{"formula": "α-V2O5", "sg": "Pmmn", "case": "(100) surface, 8.8 Å film", "xc": "SG4", "remark": "doubtful: it includes the strain energy of another functional's geometry", "surface energy [J/m2]": 0.63}
{"formula": "NiIn6Bi2", "sg": "P-62m", "xc": "N12", "remark": "doubtful: it includes the strain energy of another functional's geometry", "enthalpy of formation [eV per atom]": -0.01}
{"formula": "intermetallic CuZn3Ga", "sg": "Cmcm", "case": "(0 1 0) facet, 5.7 Å thick layer", "xc": "PBEsol", "E_vac − E_F [eV]": 4.15}
{"formula": "intermetallic FePdNi6", "sg": "P-6m2", "case": "neutral antisite Fe on the Ni sublattice (site 1 of 2), 24-atom supercell, referenced to the pure elements", "xc": "PET-OMat-S (machine-learned potential)", "ΔE_f [eV]": -0.16}
{"formula": "LiF2H", "sg": "P63/mmc", "case": "neutral Li monovacancy, 32-atom supercell, referenced to the pure elements", "xc": "r2SCAN", "ΔE_f [eV]": 8.01}
{"formula": "Sc6NiGa5", "sg": "Cmmm", "case": "(010) surface, 6.9 Å film", "xc": "PBEsol", "surface energy [J/m2]": 1.35}
{"formula": "Co7Pd2Ni5", "sg": "P3m1", "xc": "OFR2", "near-Fermi-level density of states (DOS, window half-width ≈ 0.4 eV) [states/eV per atom]": 1.157, "spin polarization ratio near the Fermi energy [%]": -65.57, "highest spin magnetic moment among all atomic sites [Bohr magnetons]": 1.790}
{"formula": "Mg2Zn3S2Te3", "sg": "R3m", "xc": "PBEsol", "frequency of the lowest Γ-point optical mode (negative values denote imaginary frequencies) [cm^-1]": 24.86}
{"formula": "intermetallic Pd2AgGa", "sg": "P4/mmm", "case": "(1 1 0) facet, 8.2 Å thick layer", "xc": "HSE06", "calculated band gap E_g [eV]": 0.00}
{"formula": "intermetallic LaRhGa", "sg": "P4/nmm", "xc": "r²SCAN+rVV10+SOC", "near-Fermi-level density of states (DOS, window half-width ≈ 0.4 eV) [states/eV per atom]": 0.666}
{"formula": "ordered Mg0.4Zn0.6S0.8Se0.2", "sg": "Cm", "case": "(0 1 0) facet, 5.9 Å thick layer", "xc": "r2SCAN", "ionization potential (IP) [eV]": 6.24}
{"formula": "intermetallic Sc2NiGa", "case": "(110)-oriented slab, roughly 9 angstroms thick, using the ordered phase's crystallographic axes, outermost nickel atoms replaced by palladium", "xc": "HSE06", "near-Fermi-level density of states (DOS, window half-width ≈ 0.2 eV) [states/eV per atom]": 0.540}
{"formula": "titanium tungsten phosphide (TiWP2)", "sg": "P-3m1", "case": "Mo substituting for W, 1-in-9 replacement", "xc": "HISS", "near-Fermi-level density of states (DOS, window half-width ≈ 0.4 eV) [states/eV per atom]": 0.307}
{"formula": "tin zirconium sulfide (SnZrS3)", "sg": "Pnma", "case": "(0 1 0) facet, 7.4 Å thick layer", "xc": "LDA", "ionization potential (IP) [eV]": 6.19}
{"formula": "tantalum titanium carbide (Ta5Ti3C8)", "sg": "C222", "xc": "SCAN+rVV10", "near-Fermi-level density of states (DOS, window half-width ≈ 0.4 eV) [states/eV per atom]": 0.286}
{"formula": "magnesium tantalum boride (MgTa3B8)", "sg": "P6/mmm", "case": "neutral Ta monovacancy (site 2 of 2), 48-atom supercell, referenced to the pure elements", "xc": "HSE06", "remark": "doubtful: it includes the strain energy of another functional's geometry", "ΔE_f [eV]": 2.52}